Simulation summary

| crystal | symmetry | case | theory | remark | formation energy per atom [eV atom⁻¹] | experiment |
|---|---|---|---|---|---|---|
| orthorhombic NiCo$_{2}$Fe$_{4}$Mn$_{3}$ | Pmmm | - | DFT (r2SCAN) | doubtful: it includes the strain energy of another functional's geometry | 0.3 | - |
| orthorhombic Ga$_{6}$Ti$_{5}$Hf | Immm | - | DFT (r2SCAN) | - | -0.5 | - |
| hexagonal VGe$_{2}$ (vanadium digermanide) | P6$_{2}$22 | - | DFT (PBEsol) | - | -0.3 | - |
| orthorhombic PdNaKAs$_{2}$ | Cmcm | - | WC | doubtful: it includes the strain energy of another functional's geometry | -0.5 | - |
| orthorhombic ReWMoTaSe$_{8}$ | Pmm2 | - | DFT (r2SCAN) | doubtful: it includes the strain energy of another functional's geometry | -0.6 | - |
| monoclinic Sn$_{3}$Ga$_{2}$Y$_{4}$Ge | Cm | - | hybrid DFT (HSE06) | - | -0.7 | - |
| orthorhombic BiCa$_{2}$SbSe$_{4}$F$_{2}$ | Imma | - | r²SCAN+D3(BJ) | - | -1.9 | - |
| monoclinic NbHf$_{4}$C$_{2}$N$_{3}$ | Cm | - | r²SCAN+D3(BJ) | - | -1.6 | - |
| trigonal Nb$_{2}$C (niobium hemicarbide) | P$\bar{3}$m1 | - | PET-OMat-S (machine-learned potential) | - | -0.5 | Nb2C (Co2N type): formation enthalpy = -44.5 kcal/mol (298 K) |
| hexagonal Pd$_{7}$Pt$_{2}$ | P$\bar{6}$2m | - | PET-OMAD-S (machine-learned potential) | - | 0.0 | - |
| orthorhombic GaZn$_{2}$Hf$_{2}$ | Cmmm | - | rev-vdW-DF2 | doubtful: it includes the strain energy of another functional's geometry | -0.3 | - |
| rhombohedral GaTi$_{2}$C | R$\bar{3}$m | - | DFT (LDA) | doubtful: it includes the strain energy of another functional's geometry | -0.8 | - |
| trigonal SnInSe$_{3}$ | P$\bar{3}$1m | freestanding sheet, number of layers: 1 | PET-OMat-S (machine-learned potential) | doubtful: it includes the strain energy of another functional's geometry | -0.4 | - |
| orthorhombic AuRh$_{2}$La$_{2}$ | Cmmm | - | BLYP | doubtful: it includes the strain energy of another functional's geometry | -0.9 | - |
| tetragonal Pt$_{2}$TiMgSr | I$\bar{4}$m2 | - | r²SCAN+SOC | doubtful: it includes the strain energy of another functional's geometry | -0.8 | - |
| monoclinic GaZnMg | C2/m | - | PET-MAD-S 1.6 (machine-learned potential) | - | -0.1 | - |
| trigonal Ga$_{4}$NP$_{2}$As | P3m1 | - | PET-OMat-S (machine-learned potential) | - | -0.2 | - |
| rhombohedral NbZr$_{4}$C$_{2}$N$_{3}$ | R3m | - | r²SCAN+SOC | doubtful: it includes the strain energy of another functional's geometry | -1.5 | - |
| double perovskite WCoBa$_{2}$O$_{6}$ | - | - | DFT (r2SCAN) | - | -2.6 | - |
| TaMoCo5Pt | P1 | - | DFT (PBEsol) | - | -0.2 | - |
| hexagonal GaV$_{4}$MgC$_{2}$ | P$\bar{6}$m2 | - | PET-OMAD-S (machine-learned potential) | - | -0.5 | - |
| monoclinic AlZr$_{2}$Si$_{2}$ | C2/c | - | hybrid DFT (HSE06) | doubtful: it includes the strain energy of another functional's geometry | -0.8 | - |
| tetragonal CuAuNi$_{2}$ | P4mm | - | optB86b-vdW | doubtful: it includes the strain energy of another functional's geometry | 0.1 | - |
| monoclinic Sc$_{3}$LuC$_{2}$F$_{4}$ | Cm | - | PET-MAD-S 1.6+D3(BJ) (machine-learned potential) | doubtful: it relaxed to a cell whose proportions differ from the given one's by over 8% | -2.7 | - |